Computed values

[r²SCAN] Ba6RhPd2Au [R3, no. 146]: field gradient Vzz (Rh) = -1.46 ×10²¹ V/m², field gradient's asymmetry (Rh) = 0.00, field gradient Vzz (Au) = -7.80 ×10²¹ V/m², field gradient's asymmetry (Au) = 0.00, quadrupole coupling size (Au) = 103 MHz, highest NQR line (Au) = 51.6 MHz
[r2SCAN+rVV10] RaHgO2 [R-3m, no. 166]: field gradient Vzz (Hg) = -78.6 ×10²¹ V/m², field gradient's asymmetry (Hg) = 0.00, quadrupole coupling size (Hg) = 736 MHz, highest NQR line (Hg) = 368 MHz
[r²SCAN] Li2PaIrO6 [R-3]: field gradient Vzz (Ir) = 20.3 ×10²¹ V/m², field gradient's asymmetry (Ir) = 0.13
[r²SCAN] MnRhPt2 [P4/mmm, no. 123]: field gradient Vzz (Rh) = -0.83 ×10²¹ V/m²
[r²SCAN] ScPdPt [P63/mmc]: field gradient Vzz (Pt) = -22.9 ×10²¹ V/m², field gradient's asymmetry (Pt) = 0.00
[r2SCAN+rVV10] Sr4SnBiO [Cmcm, no. 63]: field gradient Vzz (Sn) = 12.1 ×10²¹ V/m², field gradient's asymmetry (Sn) = 0.34, field gradient Vzz (Bi) = -2.01 ×10²¹ V/m², field gradient's asymmetry (Bi) = 0.13, quadrupole coupling size (Bi) = 20.5 MHz, highest NQR line (Bi) = 3.41 MHz
[r²SCAN] Sc4PtAu3 [Pmm2, no. 25]: field gradient Vzz (Pt) = -14.1 ×10²¹ V/m², field gradient's asymmetry (Pt) = 0.88
[r²SCAN] TbHg3 [P6_3/mmc, no. 194]: field gradient Vzz (Hg) = -13.8 ×10²¹ V/m², field gradient's asymmetry (Hg) = 0.92, quadrupole coupling size (Hg) = 129 MHz, highest NQR line (Hg) = 73.2 MHz
[r2SCAN+rVV10] RbMgAuSe2 [Cmme, no. 67]: field gradient Vzz (Au) = -47.4 ×10²¹ V/m², field gradient's asymmetry (Au) = 0.53, quadrupole coupling size (Au) = 627 MHz, highest NQR line (Au) = 328 MHz
[r²SCAN] YPdPt2Si2 [P-3m1, no. 164]: field gradient Vzz (Pt) = 8.80 ×10²¹ V/m², field gradient's asymmetry (Pt) = 0.00
[r²SCAN] RuAuAl2 [Cmmm, no. 65]: field gradient Vzz (Au) = -21.9 ×10²¹ V/m², field gradient's asymmetry (Au) = 0.90
[r²SCAN] NaLiIrF6 [P-31c, no. 163]: field gradient Vzz (Ir) = 45.1 ×10²¹ V/m², field gradient's asymmetry (Ir) = 0.00, quadrupole coupling size (Ir) = 891 MHz, highest NQR line (Ir) = 445 MHz